Al(dmap)Cl adsorbed on Al-terminated θ-CuAl2(001), dmap: 1-dimethylamino-2-propoxide by rev-vdW-DF2 => adsorbate net charge from Bader charge analysis -0.62 e, work-function difference between the surface with and without the adsorbate, one adsorbate per 1.46 nm² -0.94 eV, wavenumber of the stiffest harmonic adsorbate mode 3057 cm^-1
clean (0001)-oriented α-Al<sub>2</sub>O<sub>3</sub> surface, surface Al atom (bonded to 5 O; 1.5 Å below the adsorbate-free surface's top heavy atom) beside reacted SiMe2(NMe2)2 (split into C4H12NSi (on Al and O) and C2H6N (on Al)), adsorption density 0.73 nm⁻² by r²SCAN on r²SCAN+rVV10 geometries (remark: other products may be lower) => ground-state QTAIM charge of Al 2.50 e, Q<sub>Bader</sub> of Al (final state, incl. core-hole charge) 2.95 e
gas-phase dissociative electron attachment e⁻ + InMe2(GeH3) → InMe2 + GeH3⁻ by PBE0-D3(BJ)//ωB97X-D3(BJ) (remark: not checked against measurements) => 0 K thermochemical limit for the reaction 1.00 eV
gaseous MoHCl3, name: trichlorohydridomolybdenum by binary-encounter-Bethe (BEB) theory on Hartree-Fock orbitals with an ωB97M-V threshold (remark: not checked against measurements; Hartree-Fock's electronic state may differ from DFT's) => total ionisation cross section σ<sub>ion</sub> for 10 eV electrons 0.105 Å², total ionisation cross section σ<sub>ion</sub> for 12 eV electrons 0.381 Å², total ionisation cross section σ<sub>ion</sub> for 15 eV electrons 1.43 Å², total ionisation cross section σ<sub>ion</sub> for 20 eV electrons 4.89 Å², total ionisation cross section σ<sub>ion</sub> for 30 eV electrons 9.33 Å², total ionisation cross section σ<sub>ion</sub> for 50 eV electrons 12.9 Å²
gas-phase reaction VO(NMe2)3 → VO(NMe2)2 + NMe2 by PBE0-D3(BJ) (remark: not checked against measurements) => bond dissociation energy at 298 K (as an enthalpy) 263.8 kJ/mol, reaction entropy at a temperature of 298 K and a pressure of 1 bar 196 J/(mol K)
(0001) surface of hexagonal close-packed ruthenium with one adsorbed tantalum atom per surface cell, surface cell area 101 Å² by PBEsol + Boltzmann transport (remark: the same calculation in r2SCAN missed its lab check) => degree of diffuse electron scattering, 1 - p (0 when purely specular) 0.491, resistivity increase due to surface scattering times film thickness, per surface, for thick films 3.53 μΩ cm nm, diffuse surface scattering cross section per defect 46.3 Å², added resistivity × thickness versus the clean surface, scaled to one defect per nm² 3.33 μΩ cm nm
reaction Rh(MeCp)(chd)(g) + 9/4 (CH3)3CNH2(g) → Rh(s) + 75/8 C2H4(g) + 9/4 HCN(g), chd: 1,3-cyclohexadiene by r²SCAN+rVV10//rev-vdW-DF2 (remark: this method missed its lab check, putting depositions too far uphill) => electronic contribution to the reaction energy 11.32 eV, Gibbs free energy of reaction at 200 °C and 1 bar partial pressure of each gas 3.74 eV, Gibbs free energy of reaction at 300 °C and 1 bar partial pressure of each gas 2.35 eV, Gibbs free energy of reaction at 400 °C and 1 bar partial pressure of each gas 0.97 eV
bare Ir(111), intact adsorbed AlCl3, coverage 0.98 per nm² by r²SCAN on r²SCAN+rVV10 geometries => work function Φ of the adsorbate/substrate system 5.89 eV
Ta single atom + V_S(top) in free-standing 1H-NbS<sub>2</sub> monolayer by r²SCAN+rVV10 on rev-vdW-DF2 geometries (remark: this method missed its lab check; noisy, as this method makes the sheet falsely magnetic) => E<sub>ads</sub> at the most favorable site, referenced to the isolated atom, positive for binding 7.32 eV, transition-state energy for penetration relative to the free atom -5.47 eV, energy at the most stable site relative to an adatom on the pristine sheet 0.10 eV, energy change from an adatom on the pristine sheet to the transition state for crossing the sheet 1.96 eV
B2 RuGa (space group Pm-3m) by r²SCAN (VASP) (remark: not checked against measurements) => Fermi surface area (both spin channels included) 52.5 Å⁻², mean Fermi velocity v<sub>F</sub> 6.91 ×10⁵ m/s, density of states at the Fermi level 0.872 states/(eV atom)
vacant O site in amorphous InGaZnO<sub>4</sub>, average of 5 sites, O surrounded by 3 In + 1 Ga, Fermi level set to the CBM, referenced to ½O<sub>2</sub> by HSE06 (remark: a learned potential made the glass; not checked against measurements) => charged-state formation energy (q = +2) 3.55 eV
a-HfO<sub>2</sub> with an OH site density of 6.7 sites/nm², reaction [C11H19O2]* + HfCl4 → Cl* + [C11H19O2]HfCl3* at a full inhibitor layer of 2,2,6,6-tetramethyl-3,5-heptanedione (enol) (bound by Hthd + OH* → C11H19O2* + H2O; 1.7 per nm²), in-plane cell area 1.19 nm² by rev-vdW-DF2//r²SCAN+rVV10 (remark: not checked against measurements; in the adsorbed product the ligand only bridges to the surface; one patch of a glass that a learned potential made) => E(adsorbed products) − E(separated reactants) -0.68 eV
splitting of chemisorbed SiH<sub>2</sub>I into adsorbed SiHI and a hydrogen adatom on Si-terminated CoSi<sub>2</sub>(111) by RPBE//rev-vdW-DF2 => activation energy from the adsorbed reactant 0.19 eV
Al substituting for Zr paired with an O vacancy at the 180° domain wall on (100) in polar orthorhombic (Pca2₁) ZrO<sub>2</sub>, no sign change of the tetragonal X<sub>2</sub>⁻ mode, polar layers in register, net charge +1, defect at fractional positions (0, 0, 0) and (0.25, -0.25, 0.25) of the nonpolar parent, O site with CN = 3, wall area 51 Å² per defect, wall migration by the shift-inside path (O stays in its cation tetrahedron) by LDA on r²SCAN+rVV10 geometries (remark: not checked against measurements; depends on the cell's width) => clean-wall barrier for an equal wall area 0.186 eV
H/Ni(111) with 14.4 H atoms nm⁻² adsorbed on the originally clean surface, reaction 1/2 H2(g) → H(surface), 0.62 nm² slab cell by r²SCAN+rVV10 (remark: this method missed its lab check) => mean energy of reaction for building up this coverage from zero -0.56 eV, mean ΔE<sub>rxn</sub> from 9.6 nm⁻² up to this coverage -0.51 eV
adsorbed MoO<sub>2</sub>I<sub>2</sub> on Si-terminated tetragonal MoSi<sub>2</sub>(112) by rev-vdW-DF2 (remark: the surface itself rearranges; some starts fell apart, so it may be short-lived) => largest Mo-O bond length inside the adsorbate 2.31 Å